DFT results

According to r²SCAN, Al3O3(PO4) (R3m) (at 300 K) has a lattice contribution to the thermal conductivity of 13 W/mK, a phonon thermal conductivity of the isotopically pure crystal of 13 W/mK, a phonon thermal conductivity for a grain size of 100 nm of 8.3 W/mK, a phonon thermal diffusivity D$_{ph}$ of 5.1 mm²/s, a constant-volume heat capacity of 2.54 MJ/(m³ K) and a heat-capacity-weighted relative anharmonic linewidth (% of phonon frequency) of 1.3. At the r²SCAN level, magnesiotaaffeite-2N'2S (Al$_{8}$BeMg$_{3}$O$_{16}$) (at 300 K) shows a lattice contribution to the thermal conductivity of 23 W/mK, a phonon thermal conductivity of the isotopically pure crystal of 24 W/mK, a phonon thermal conductivity for a grain size of 100 nm of 12 W/mK, a phonon thermal diffusivity D$_{ph}$ of 7.9 mm²/s, a constant-volume heat capacity of 2.92 MJ/(m³ K) and a heat-capacity-weighted relative anharmonic linewidth (% of phonon frequency) of 0.68.